Simulation summary

Task: estimate the r2SCAN+rVV10 result for cubic SrF2(110)/tetragonal SnO2(110), lattice match 2.
Answer: work per unit area to separate the interface into two free surfaces 1.05 J/m², closest atomic contact across the interface 2.02 angstrom and interfacial dipole energy -2.52 eV

Task: estimate the DFT (r2SCAN) result for manganese monoboride (MnB) (space group No. 141).
Answer: bulk modulus 250 GPa

Task: estimate the r2SCAN+rVV10 with HSE06 band edges result for Pm-3m KMgF3(100) on I4/mmm Sr2TiO4(001), fit 2.
Answer: hole barrier from KMgF3 into Sr2TiO4 -3.67 eV and electron barrier from Sr2TiO4 into KMgF3 2.60 eV

Task: estimate the DFT (r2SCAN) result for Nb2SiS (space group No. 25).
Answer: magnetic moment 0.0 μB/atom

Task: estimate the DFT (r2SCAN) result for Ti5WOsB6 (space group C2/m).
Answer: formation enthalpy -0.9 eV atom⁻¹

Task: estimate the r2SCAN+rVV10 result for face-centered cubic Au(100)/monoclinic Y2GeO5(10-1).
Answer: closest atomic contact across the interface 2.25 angstrom and interfacial dipole energy 0.206 eV

Q: What does r2SCAN with HSE06 band edges give for a PdSi/InP(110) Schottky contact (remark: this method failed a lab check: a barrier's change between two contacts on one III–V crystal; this method failed a lab check: a barrier's change between two nitrides or other such compounds on Si or Ge)?
A: The ΦBn is 0.361 eV and the ΦBp is 0.975 eV.

Q: What does DFT (r2SCAN) give for LiC6 (space group P6/mmm)?
A: The crystal density is 2.22 g/cm3, the decomposition energy ΔEd (compound minus competing phases) is 2 meV/atom, the E_coh is 6.78 eV atom⁻¹ and the total DOS at the Fermi energy is 0.16 per eV per atom.

Task: estimate the r2SCAN+rVV10 result for I4/mcm CuAl2(110) on F-43m BAs(110) (remark: this method failed a lab check: work of separation).
Answer: work per unit area to separate the interface into two free surfaces 1.57 J/m²

Q: What does r2SCAN+rVV10 give for rhombohedral Ni3S2(10-11)/cubic BaSnO3(100)?
A: The closest atomic contact across the interface is 2.04 angstrom and the interfacial dipole energy is 0.489 eV.

Task: estimate the r2SCAN+rVV10 result for face-centered cubic Pt(111)/trigonal Sc2C(0001).
Answer: work per unit area to separate the interface into two free surfaces 5.03 J/m², closest atomic contact across the interface 2.54 angstrom and ΔΦ (Pt relative to Sc2C) 1.50 eV

Q: What does HSE06 + SOC give for the InP0.5As0.5/Al0.6875In0.3125As interface, coherently strained to (001)-oriented InP?
A: The electron barrier from InP0.5As0.5 into Al0.6875In0.3125As is 0.728 eV, the hole barrier from InP0.5As0.5 into Al0.6875In0.3125As is 0.147 eV, the computed bandgap of InP0.5As0.5 is 0.834 eV and the computed bandgap of Al0.6875In0.3125As is 1.71 eV.

Q: What does r2SCAN with hybrid band edges give for the interface between Al0.6La0.4O1.5 and 4H-SiC (remark: a learned potential made the glass)?
A: The valence-band offset ΔEv (hole barrier) is 2.18 eV.

Task: estimate the G0W0 with spin-orbit coupling result for GeSi7N16 (space group No. 148).
Answer: computed band gap Eg 6.4 eV

Task: estimate the r2SCAN+rVV10 with HSE06 band edges result for cubic V3Sn(100) on a cubic C(100) substrate (remark: this method failed a lab check: a barrier's change between two metals on one substrate).
Answer: ΦBn 3.76 eV and ΦBp 1.54 eV

Task: estimate the DFT-PBEsol result for Ta8CoSi3 (space group No. 89).
Answer: computed band gap Eg 0.0 eV